DFT results

formula; symmetry; case; functional; remark; result; experimental value
BaMgSi; Pnma; -; DD-RSH-CAM with spin-orbit coupling; -; calculated DD-RSH-CAM minimum direct gap minus fundamental gap 0.02 eV; -
BaTeO3; P-1; -; DFT (r2SCAN); -; effective mass of electrons 1.51 mₑ; -
Ti4O7; C2/m; -; r2SCAN+rVV10; -; "density 4.23 g/cc; decomposition energy ΔEd (compound minus competing phases) 12 meV per atom; crystal binding energy relative to isolated atoms 6.91 eV/atom; DOS at EF 0.21 per eV per atom"; "Ti4O7 (room-temperature triclinic, P-1): density 4.32 g/cm³ (298 K, X-ray density); Ti4O7 (triclinic, P-1): cohesive energy 6.5843 eV per atom (0 K)"
Bi2O2Se; I4/mmm; -; r2SCAN, of the electrons alone, at long wavelengths; -; "refractive index (RI) 3.311; linear birefringence 0.414"; -
SnSb4Te7; P-3m1; -; r2SCAN+rVV10; -; "density 6.37 g/cc; decomposition energy ΔEd (compound minus competing phases) 0 meV per atom; crystal binding energy relative to isolated atoms 2.84 eV/atom"; -
Sc3PbB; Pm-3m; -; DFT (r2SCAN); -; "density 5.75 g/cc; decomposition energy ΔEd (compound minus competing phases) -39 meV per atom; crystal binding energy relative to isolated atoms 4.85 eV/atom; DOS at EF 0.22 per eV per atom"; -
Lu3ScPb2Te2; P4/mmm; -; DFT (r2SCAN); -; ΔEf -1.0 eV/atom; -
Ba2Bi3; Immm; -; linear response in PBEsol; -; electron-phonon coupling strength 0.92; -
Y3Sc2Ge3; P63/mcm; -; PBE, from the Fermi surface; -; directionally averaged Drude plasma energy 1.67 eV; -
In2TeSeCl2; Cm; -; optB86b-vdW; -; ΔEf -0.8 eV/atom; -
NaPtB; P-6m2; -; r2SCAN, for the best-conducting or the mean polarisation; -; Epl of the lowest plasmon mode (best-conducting or average polarization) 2.13 eV; -
GeSi2N4; P21/m; -; hybrid DFT (HSE06); -; calculated Eg 5.3 eV; -
Hf3IrAu2Al3; P-62m; -; DFT (r2SCAN); -; ΔEf -0.8 eV/atom; -
Li2BeCl4; Pmn2_1; -; DFT (r2SCAN); -; εs 4; -
NaSm(CO3)2; R-3; -; PBEsol, harmonic; -; "lowest Γ-point optical phonon frequency (PBEsol, negative if imaginary) 58 cm^-1; highest Γ-point phonon frequency without LO-TO splitting (PBEsol) 1424 cm^-1; lowest cell-doubling zone-boundary phonon frequency from PBEsol (imaginary frequencies given as negative) -42 cm^-1; most negative phonon frequency (PBEsol, 0 if no imaginary modes) -42 cm^-1; PBEsol highest phonon frequency ω_max 1540 cm^-1"; -
Au3Cd; I4/mmm; -; DFT (PBEsol); -; ρ(300 K) 5 μΩ·cm; -
TlInBr2; Pmmn; -; optB86b-vdW; -; mean atomic volume 33 A^3/atom; -
CsCuO2; Cmcm; -; hybrid DFT (HSE06); -; net magnetic moment μ 0.0 Bohr magnetons per atom; -
Li2MgTeBr2; Cmc2_1; -; the learned potential PET-MAD, at its own relaxed structure and not DFT's; -; "volume V after geometry optimisation with a machine-learned force field 28.49 A^3/atom; MLFF-predicted E_form after MLFF relaxation -1.488 eV/atom; ΔE_MLIP vs. competing phases (all phases MLIP-relaxed) 36 meV per atom"; -
ThRh3B2; P6/mmm; -; DFT (r2SCAN); the magnetic order is undecided; "maximum local magnetic moment 0.12 μB; saturation magnetic polarisation Js 0.04 T; abs((N_↑ − N_↓)/(N_↑ + N_↓)) at EF 12 %; lowest energy among non-FM spin configurations, referenced to FM 1.2 meV per magnetic atom"; -
BaCeCl6; R-3; -; DFT (r2SCAN); -; mean atomic volume 34 A^3/atom; -
TlTaO3; Fd-3m; -; DFT (r2SCAN); -; "density 9.50 g/cc; decomposition energy ΔEd (compound minus competing phases) -56 meV per atom; crystal binding energy relative to isolated atoms 6.19 eV/atom"; -
Hg2HfCl6; I-4; -; hybrid DFT (HSE06); -; calculated Eg 2.8 eV; -
LiN; Immm; -; DFT (r2SCAN); -; ΔEf -0.3 eV/atom; -
CuZn2GaTe4; I-42m; -; DFT (r2SCAN); -; net magnetic moment μ 0.0 Bohr magnetons per atom; -
Ca2HoBiO6; R3; -; DFT (r2SCAN); -; mean atomic volume 14 A^3/atom; -
chalcopyrite CaGeN2; -; -; DFT (r2SCAN); -; calculated direct gap Eg^dir 3.35 eV; -
Mg3Ag2Sn3; Imm2; -; r2SCAN, for the best-conducting or the mean polarisation; -; Epl of the lowest plasmon mode (best-conducting or average polarization) 11.95 eV; -
SrRhPb3; P4/nmm; -; DFT (PBEsol); -; "density 9.58 g/cc; DOS at EF 0.43 per eV per atom"; -
SrNb2O4; Pbcm; -; DFT (r2SCAN); -; "density 5.97 g/cc; decomposition energy ΔEd (compound minus competing phases) -28 meV per atom; crystal binding energy relative to isolated atoms 6.61 eV/atom"; -
NiAuCrS3; P3m1; -; DFT (r2SCAN); -; ΔEf -0.6 eV/atom; -
Rb4UO5; I4; temperature: 300; Boltzmann equation in PET-OMat, on a structure that the potential relaxed and DFT didn't; -; "fractional contribution of the wave-like channel to κph at room temperature from the BTE using a machine-learning potential (MLP) 11 %; τ_4ph⁻¹/τ_tot⁻¹ for heat-carrying phonons at room temperature (machine-learned potential, Boltzmann equation) 13 %; cutoff MFP giving half of the total lattice thermal conductivity at room temperature by the BTE with a machine-learned force field 17.5 nm"; -